Calculated properties

goethite (iron oxyhydroxide) (Pnma, #62) by r2SCAN+U => bulk modulus B_0 122 GPa [experiment: bulk modulus 120 GPa (goethite, 298 K, second-order Birch-Murnaghan fit, K' fixed at 4, diamond anvil cell XRD)]
Na2GeN2 (Pbcn, #60), no spin by r2SCAN+rVV10 => bulk modulus B_0 75 GPa
Na2Mn3O7 (P-1, #2) by r2SCAN+rVV10 => bulk modulus B_0 95 GPa
rubidium hexachloroplumbate (Fm-3m, #225) by r²SCAN => bulk modulus B_0 14 GPa
LiAl3 (P63/mmc, #194) by r²SCAN => bulk modulus B_0 67 GPa
Heusler LuPt2In by GGA-PBE => bulk modulus B_0 130 GPa
CsLiNb2O6 (P-3, #147) by r2SCAN+rVV10 => bulk modulus B_0 56 GPa
C14 zirconium dialuminide by r²SCAN => bulk modulus B_0 122 GPa
hexagonal Laves phase FeBe2 by r²SCAN => bulk modulus B_0 154 GPa
Cs2PbHgF6 (Fm-3m) by r²SCAN => bulk modulus B_0 15 GPa
SrZnTl (P63/mmc, #194) by r²SCAN => bulk modulus B_0 37 GPa
WRe2O6 (Pbcn) by r²SCAN => bulk modulus B_0 287 GPa
Ca2Co2SiC (Immm, #71) by r²SCAN => bulk modulus B_0 99 GPa
Ca2Bi (I4/mmm, #139) by r²SCAN => bulk modulus B_0 34 GPa
Ti3Cr3Si2B (P-62m, #189) by r²SCAN => bulk modulus B_0 173 GPa
MgCo6P4 (I4/mmm) by r²SCAN => bulk modulus B_0 203 GPa
CeCdF6 (P42/m, #84) by r2SCAN+rVV10 => bulk modulus B_0 68 GPa
HfFeCo (Imma, #74) by r²SCAN => bulk modulus B_0 167 GPa
CaVMoO6 (Cm, #8) by r²SCAN => bulk modulus B_0 103 GPa
ordered W0.5Mo0.5Re (Fm-3m, #225) by r²SCAN => bulk modulus B_0 340 GPa
TiWB3 (Cmcm, #63) by GGA-PBE => bulk modulus B_0 294 GPa
LiCaIr4B4 (F222) by r²SCAN => bulk modulus B_0 183 GPa
NbNiB2 (Pnma, #62) by r²SCAN => bulk modulus B_0 278 GPa
LiCo2Ga (Fm-3m) by GGA-PBE => bulk modulus B_0 132 GPa
EuBi2O4I (P4/mmm) by r²SCAN => bulk modulus B_0 70 GPa
WOs2Be (Fm-3m) by r²SCAN => bulk modulus B_0 324 GPa
Tl2Cu2HfTe4 (P42/mcm) by r2SCAN+rVV10 => bulk modulus B_0 32 GPa
NaRu2As2 (I4/mmm, #139) by r²SCAN => bulk modulus B_0 80 GPa
PtPb2 (Pnnm) by r²SCAN => bulk modulus B_0 67 GPa
K2Li4O3 (P4/nmm) by r²SCAN => bulk modulus B_0 41 GPa
W3B2 (P4/mbm, #127) by GGA-PBE => bulk modulus B_0 332 GPa
MgBeSi (P63/mmc, #194) by r²SCAN => bulk modulus B_0 74 GPa